When PdNiGe in P4/nmm is calculated with DFT-r2SCAN, the reaction energy for release of solid Ni is 0.47 eV per Ni atom.